DFT results

formula	case	functional	remark	result
bare monoclinic HfO2(-111)	C atom (bonded to 3 H and N; C-N 1.45 Å; one of 7 alike) of intact adsorbed Zr(NMe2)4, coverage 0.76 per nm²	PBEsol ΔSCF on r²SCAN+rVV10 geometries	not checked against measurements	C 1s XPS binding-energy shift referenced to the 8-atom mean for C bonded to 3 H and N in gaseous Zr[N(CH3)2]4 -0.27 eV
amorphous SiO2 terminated with 2.1 OSiMe3 and 2.1 OH per nm²	C atom (in C7H6O; bonded to H, O and C, and to C of the surface) of reacted benzaldehyde (turned into C8H9O (with CH3 from the slab, on Si)), adsorbate coverage of 0.69 per nm²	r²SCAN ΔSCF on r²SCAN+rVV10 geometries	not checked against measurements; one small patch, and a learned potential made the glass; the surface is metastable, as it has a lower form; other products may be lower	core-level C 1s binding-energy shift (relative to C bonded to H, O and C in gaseous benzaldehyde) -1.58 eV; initial-state part of the C 1s shift (relative to C bonded to H, O and C in gaseous benzaldehyde) -0.69 eV; final-state (screening) part of the C 1s shift (relative to C bonded to H, O and C in gaseous benzaldehyde) -0.89 eV
α-Al2O3(1-102) after hydroxylation, with 4.1 OH/nm² in terminal and 4.1 OH/nm² in bridging positions	C atom (in C5H7O2; bonded to O and 2 C; one of 2 alike) of reacted acetylacetone (enol) (split into C5H7O2 (on Al) and H (on O)), adsorbate coverage of 0.82 per nm²	HSE06 ΔSCF on r²SCAN+rVV10 geometries	not checked against measurements; other products may be lower	C 1s XPS chemical shift vs. C bonded to O and 2 C in gaseous acetylacetone, C–O 1.25 Å, C–C 1.43–1.50 Å -0.47 eV
bare (0001)-oriented ruthenium surface	C atom (bonded to 2 H and 2 C) of intact adsorbed Si(nPr)(OMe)3, adsorbate coverage of 0.63 per nm²	RPBE ΔSCF on r²SCAN+rVV10 geometries	not checked against measurements	core-level C 1s binding-energy shift (relative to C bonded to 2 H and 2 C in gaseous Si(nPr)(OMe)3, after adding the adsorbate-free surface's work function) -0.76 eV
bare CoSi2(111), ending in a Si-Co-Si trilayer	C atom (bonded to 3 H and Si; one of 3 alike) of intact adsorbed SiMe3(OMe), coverage 0.91 per nm²	r²SCAN ΔSCF on r²SCAN+rVV10 geometries	not checked against measurements; the hole is probably overscreened in this small cell	core-level C 1s binding-energy shift (relative to C bonded to 3 H and Si in gaseous SiMe3(OMe), after adding the adsorbate-free surface's work function) -0.13 eV
bare AlN(10-10)	C atom (bonded to 3 H and N; one of 6 alike) of adsorbed HfCp(NMe2)3 (with a ligand detached from its metal), coverage 0.59 per nm²	PBEsol ΔSCF on r²SCAN+rVV10 geometries	not checked against measurements; partly dissociated, with a bond stretched by over 18%; at best metastable, as a reacted form is lower	ΔBE(C 1s) vs. C bonded to 3 H and 1 N in HfCp(NMe2)3(g) 0.06 eV
bare TiO2 rutile (110) surface	C atom (in C3H9Si; bonded to 3 H and Si; C-Si 1.87 Å) of the adsorbed product of the step SiMe3(NMe2) → SiMe3* + NMe2*, adsorbate coverage of 0.87 per nm²	HSE06 ΔSCF on r²SCAN+rVV10 geometries	not checked against measurements; the product may have lower forms	XPS chemical shift of C 1s with respect to C bonded to 3 H and one Si in gaseous (dimethylamino)trimethylsilane 0.15 eV
bare Ta(110)	C atom (bonded to H and 2 C, and to Ta of the surface) of intact adsorbed pyridine, coverage 0.81 per nm²	r²SCAN ΔSCF on r²SCAN+rVV10 geometries	not checked against measurements	core-level C 1s binding-energy shift (relative to C bonded to H and 2 C in gaseous pyridine, 1.39 and 1.39 Å from its heavy neighbours, after adding the adsorbate-free surface's work function) -1.27 eV; initial-state part of the C 1s shift (relative to C bonded to H and 2 C in gaseous pyridine, 1.39 and 1.39 Å from its heavy neighbours, after adding the adsorbate-free surface's work function) 1.93 eV; final-state (screening) part of the C 1s shift (relative to C bonded to H and 2 C in gaseous pyridine, 1.39 and 1.39 Å from its heavy neighbours, after adding the adsorbate-free surface's work function) -3.20 eV
clean MgO(100)	C atom (bonded to O and Mo, and to O of the surface) of intact adsorbed Mo(CO)6, adsorbate coverage of 0.71 per nm²	HSE06 ΔSCF on r²SCAN+rVV10 geometries	not checked against measurements; a bond of the surface opens; less sure, as electrons probably drifted into a level that the hole pulls down	C 1s binding energy shift referenced to the C bonded to O and Mo in gas-phase hexacarbonylmolybdenum -2.06 eV
bare (110)-oriented tungsten surface	C atom (bonded to 2 F and C, and to W of the surface; one of 2 alike) of intact adsorbed hexafluorobutadiene, adsorbate coverage of 0.88 per nm²	PBEsol ΔSCF on r²SCAN+rVV10 geometries	not checked against measurements; at best metastable, as a reacted form is lower	C 1s CLS (reference: C bonded to 2 F and C in C4F6 gas, adsorbate-free surface WF added) -3.58 eV
model 4 of SiO2 on polar 4H-SiC surfaces	C atom (bonded to 3 Si at 1.88 to 1.91 Å and 1 P at 1.89 Å; bonded to the added P; 1.3 Å into the 4H-SiC from the interface at the Si face (0001) of 4H-SiC) at a C dangling bond (backed by three C, a C on a Si site of the top layer) with P in place of the C (charge 0; 0.6 Å into the 4H-SiC from the interface at the Si face (0001) of 4H-SiC) in a stack	HSE06 ΔSCF	atoms' shifts narrowly missed their lab check; one small model of the interface	C 1s XPS peak shift toward higher binding energy relative to the mean line inside defect-free 4H-SiC 0.42 eV
Si(100)-(2×1), with one F on each dimer atom	C atom (bonded to 3 H and N; C-N 1.47 Å; one of 2 alike) of intact adsorbed Sn(NMe2)4, coverage 0.85 per nm²	HSE06 ΔSCF on r²SCAN+rVV10 geometries	not checked against measurements; at best metastable, as a reacted form is lower	C 1s BE shift vs. C bonded to 3 H and N in Sn(NMe2)4(g) 0.79 eV